ZrN in Fm-3m, randomly placed Si atoms on Zr sites, 12.0 per 100 lattice sites, or 24% of the Zr sites by DFT (PBEsol) (remark: the lattice partly rebuilt itself on relaxing) => r.m.s. atomic displacement √⟨u²⟩ relative to the lattice sites 0.35 Å, largest principal strain against the perfect crystal at equal volume (in any cell, uncertain by up to 2 points) 0.9 %
orthorhombic TiSi2 in Fddd, O atoms dispersed at random in the lattice interstices, defect-to-lattice-site ratio 11.9:100 by DFT (PBEsol) (remark: the interstitials may not be on their most stable site; not fully relaxed) => r.m.s. atomic displacement √⟨u²⟩ relative to the lattice sites 0.25 Å, largest principal strain against the perfect crystal at equal volume (in any cell, uncertain by up to 2 points) 0.7 %, average number of Si neighbors per interstitial atom 2.1, average number of Ti neighbors per interstitial atom 0.9
tetragonal TiAl in P4/mmm, O atoms dispersed at random in the lattice interstices, defect-to-lattice-site ratio 2.9:100 by DFT (PBEsol) => r.m.s. atomic displacement √⟨u²⟩ relative to the lattice sites 0.06 Å, largest principal strain against the perfect crystal at equal volume (in any cell, uncertain by up to 2 points) 0.3 %, average number of Al neighbors per interstitial atom 1.3, average number of Ti neighbors per interstitial atom 4
hexagonal Ti in P63/mmc, B atoms dispersed at random in the lattice interstices, defect-to-lattice-site ratio 3.1:100 by DFT (PBEsol) => r.m.s. atomic displacement √⟨u²⟩ relative to the lattice sites 0.12 Å, largest principal strain against the perfect crystal at equal volume (in any cell, uncertain by up to 2 points) 0.6 %, average number of Ti neighbors per interstitial atom 6
trigonal Ta2N in P-3m1, random distribution of nitrogen vacancies, c = 3.0/100 per lattice site, or 9% relative to N sites only by DFT (PBEsol) => r.m.s. atomic displacement √⟨u²⟩ relative to the lattice sites 0.04 Å, largest principal strain against the perfect crystal at equal volume (in any cell, uncertain by up to 2 points) 1.1 %
cubic Al2Ca in Fd-3m, random distribution of calcium vacancies, c = 5.9/100 per lattice site, or 18% relative to Ca sites only by DFT (PBEsol) => r.m.s. atomic displacement √⟨u²⟩ relative to the lattice sites 0.07 Å, largest principal strain against the perfect crystal at equal volume (in any cell, uncertain by up to 2 points) 0.3 %
CuAl in C2/m, antisite disorder, long-range order parameter 0.76, where 1 is ordered and 0 random by DFT (PBEsol) => r.m.s. atomic displacement √⟨u²⟩ relative to the lattice sites 0.15 Å, largest principal strain against the perfect crystal at equal volume (in any cell, uncertain by up to 2 points) 0.9 %
tetragonal CuAl2 in I4/mcm, N atoms dispersed at random in the lattice interstices, defect-to-lattice-site ratio 2.9:100 by DFT (PBEsol) => r.m.s. atomic displacement √⟨u²⟩ relative to the lattice sites 0.08 Å, largest principal strain against the perfect crystal at equal volume (in any cell, uncertain by up to 2 points) 1.1 %, average number of Al neighbors per interstitial atom 4
Al3Sc in Pm-3m, randomly placed interstitial C atoms, 12.0 per 100 lattice sites by DFT (PBEsol) => r.m.s. atomic displacement √⟨u²⟩ relative to the lattice sites 0.10 Å, largest principal strain against the perfect crystal at equal volume (in any cell, uncertain by up to 2 points) 0.7 %, average number of Al neighbors per interstitial atom 4, average number of Sc neighbors per interstitial atom 2
trigonal Ni2Al3 in P-3m1, random distribution of aluminum vacancies, c = 3.0/100 per lattice site, or 5% relative to Al sites only by DFT (PBEsol) => r.m.s. atomic displacement √⟨u²⟩ relative to the lattice sites 0.06 Å, largest principal strain against the perfect crystal at equal volume (in any cell, uncertain by up to 2 points) 0.4 %
cubic Cu in Fm-3m, B atoms dispersed at random in the lattice interstices, defect-to-lattice-site ratio 2.9:100 by DFT (PBEsol) => r.m.s. atomic displacement √⟨u²⟩ relative to the lattice sites 0.09 Å, largest principal strain against the perfect crystal at equal volume (in any cell, uncertain by up to 2 points) 0.6 %, average number of Cu neighbors per interstitial atom 6.1
cubic Al in Fm-3m, O atoms dispersed at random in the lattice interstices, defect-to-lattice-site ratio 5.8:100 by DFT (PBEsol) => r.m.s. atomic displacement √⟨u²⟩ relative to the lattice sites 0.08 Å, largest principal strain against the perfect crystal at equal volume (in any cell, uncertain by up to 2 points) 0.5 %, average number of Al neighbors per interstitial atom 4
cubic RuSi in Pm-3m, random distribution of Si on the Ru sublattice, c = 2.8/100 per lattice site, or 6% relative to Ru sites only by DFT (PBEsol) => r.m.s. atomic displacement √⟨u²⟩ relative to the lattice sites 0.09 Å, largest principal strain against the perfect crystal at equal volume (in any cell, uncertain by up to 2 points) 0.2 %
tetragonal Re2Al in I4/mmm, random distribution of Re on the Al sublattice, c = 6.2/100 per lattice site, or 19% relative to Al sites only by DFT (PBEsol) => r.m.s. atomic displacement √⟨u²⟩ relative to the lattice sites 0.06 Å, largest principal strain against the perfect crystal at equal volume (in any cell, uncertain by up to 2 points) 1.3 %
tetragonal WSi2 in I4/mmm, O atoms dispersed at random in the lattice interstices, defect-to-lattice-site ratio 3.2:100 by DFT (PBEsol) => r.m.s. atomic displacement √⟨u²⟩ relative to the lattice sites 0.10 Å, largest principal strain against the perfect crystal at equal volume (in any cell, uncertain by up to 2 points) 0.6 %, average number of Si neighbors per interstitial atom 2.2, average number of W neighbors per interstitial atom 2
orthorhombic NiSi in Pnma, disorder due to antisite defects, long-range order parameter S = 0.75, with 1 fully ordered and 0 fully disordered by DFT (PBEsol) (remark: the lattice partly rebuilt itself on relaxing; a cell changed shape, which a film might not allow; not fully relaxed) => r.m.s. atomic displacement √⟨u²⟩ relative to the lattice sites 0.48 Å, largest principal strain against the perfect crystal at equal volume (in any cell, uncertain by up to 2 points) 10.2 %
NiAl in Pm-3m, randomly placed interstitial O atoms, 2.8 per 100 lattice sites by DFT (PBEsol) (remark: not fully relaxed) => r.m.s. atomic displacement √⟨u²⟩ relative to the lattice sites 0.11 Å, largest principal strain against the perfect crystal at equal volume (in any cell, uncertain by up to 2 points) 0.9 %, average number of Al neighbors per interstitial atom 2.1, average number of Ni neighbors per interstitial atom 2
cubic RuAl in Pm-3m, O atoms dispersed at random in the lattice interstices, defect-to-lattice-site ratio 11.8:100 by DFT (PBEsol) => r.m.s. atomic displacement √⟨u²⟩ relative to the lattice sites 0.19 Å, largest principal strain against the perfect crystal at equal volume (in any cell, uncertain by up to 2 points) 1.0 %, average number of Al neighbors per interstitial atom 2, average number of Ru neighbors per interstitial atom 3
cubic Al3Lu in Pm-3m, disorder due to antisite defects, long-range order parameter S = 0.74, with 1 fully ordered and 0 fully disordered by DFT (PBEsol) => r.m.s. atomic displacement √⟨u²⟩ relative to the lattice sites 0.20 Å, largest principal strain against the perfect crystal at equal volume (in any cell, uncertain by up to 2 points) 0.9 %
cubic TiC in Fm-3m, random distribution of Si on the Ti sublattice, c = 12.0/100 per lattice site, or 24% relative to Ti sites only by DFT (PBEsol) => r.m.s. atomic displacement √⟨u²⟩ relative to the lattice sites 0.06 Å, largest principal strain against the perfect crystal at equal volume (in any cell, uncertain by up to 2 points) 0.3 %
cubic Mo3Al in Pm-3n, disorder due to antisite defects, long-range order parameter S = 0.00, with 1 fully ordered and 0 fully disordered by DFT (PBEsol) => r.m.s. atomic displacement √⟨u²⟩ relative to the lattice sites 0.07 Å, largest principal strain against the perfect crystal at equal volume (in any cell, uncertain by up to 2 points) 0.5 %
Rh in Fm-3m, randomly placed interstitial B atoms, 5.8 per 100 lattice sites by DFT (PBEsol) => r.m.s. atomic displacement √⟨u²⟩ relative to the lattice sites 0.08 Å, largest principal strain against the perfect crystal at equal volume (in any cell, uncertain by up to 2 points) 0.1 %, average number of Rh neighbors per interstitial atom 6
cubic CoSi in P213, random distribution of Co on the Si sublattice, 12.0 per 100 lattice sites, i.e. 24% of the Si sublattice, ferromagnetic initialization by DFT (PBEsol) => r.m.s. atomic displacement √⟨u²⟩ relative to the lattice sites 0.10 Å, largest principal strain against the perfect crystal at equal volume (in any cell, uncertain by up to 2 points) 0.8 %
IrSi in Pnma, antisite disorder, long-range order parameter 0.50, where 1 is ordered and 0 random by DFT (PBEsol) (remark: part may come from the host's own distortion; the lattice partly rebuilt itself on relaxing; a cell changed shape, which a film might not allow; not fully relaxed) => r.m.s. atomic displacement √⟨u²⟩ relative to the lattice sites 0.84 Å, largest principal strain against the perfect crystal at equal volume (in any cell, uncertain by up to 2 points) 10.8 %
cubic TaN in Fm-3m, random distribution of nitrogen vacancies, c = 2.9/100 per lattice site, or 6% relative to N sites only by DFT (PBEsol) (remark: the perfect host distorts too; part may come from the host's own distortion) => r.m.s. atomic displacement √⟨u²⟩ relative to the lattice sites 0.14 Å, largest principal strain against the perfect crystal at equal volume (in any cell, uncertain by up to 2 points) 2.0 %
cubic Mo in Im-3m, C atoms dispersed at random in the lattice interstices, defect-to-lattice-site ratio 12.0:100 by DFT (PBEsol) => r.m.s. atomic displacement √⟨u²⟩ relative to the lattice sites 0.23 Å, largest principal strain against the perfect crystal at equal volume (in any cell, uncertain by up to 2 points) 1.8 %, average number of Mo neighbors per interstitial atom 6
Al3Ir in P63/mmc, antisite disorder, long-range order parameter 0.00, where 1 is ordered and 0 random by DFT (PBEsol) (remark: the perfect host distorts too; the lattice partly rebuilt itself on relaxing; a cell changed shape, which a film might not allow; not fully relaxed) => r.m.s. atomic displacement √⟨u²⟩ relative to the lattice sites 1.06 Å, largest principal strain against the perfect crystal at equal volume (in any cell, uncertain by up to 2 points) 3.9 %
cubic NiSi2 in Fm-3m, random distribution of P on the Si sublattice, c = 2.9/100 per lattice site, or 4% relative to Si sites only by DFT (PBEsol) => r.m.s. atomic displacement √⟨u²⟩ relative to the lattice sites 0.02 Å, largest principal strain against the perfect crystal at equal volume (in any cell, uncertain by up to 2 points) 0.6 %
cubic RhAl in Pm-3m, C atoms dispersed at random in the lattice interstices, defect-to-lattice-site ratio 11.8:100 by DFT (PBEsol) (remark: a cell changed shape, which a film might not allow; not fully relaxed) => r.m.s. atomic displacement √⟨u²⟩ relative to the lattice sites 0.26 Å, largest principal strain against the perfect crystal at equal volume (in any cell, uncertain by up to 2 points) 8.6 %, average number of Al neighbors per interstitial atom 2.6, average number of Rh neighbors per interstitial atom 3.4
HfAl in Cmcm, antisite disorder, long-range order parameter 0.75, where 1 is ordered and 0 random by DFT (PBEsol) (remark: a cell changed shape, which a film might not allow) => r.m.s. atomic displacement √⟨u²⟩ relative to the lattice sites 0.18 Å, largest principal strain against the perfect crystal at equal volume (in any cell, uncertain by up to 2 points) 4.2 %
tetragonal Al3V in I4/mmm, aluminum atoms randomly occupying vanadium lattice sites, D0_22 phase, defects on 25% of V sites, or 6.2 per 100 total sites by DFT (PBEsol) => r.m.s. atomic displacement √⟨u²⟩ relative to the lattice sites 0.08 Å, largest principal strain against the perfect crystal at equal volume (in any cell, uncertain by up to 2 points) 2.1 %
cubic CoAl in Pm-3m, random distribution of Al on the Co sublattice, c = 2.8/100 per lattice site, or 6% relative to Co sites only by DFT (PBEsol) => r.m.s. atomic displacement √⟨u²⟩ relative to the lattice sites 0.06 Å, largest principal strain against the perfect crystal at equal volume (in any cell, uncertain by up to 2 points) 0.1 %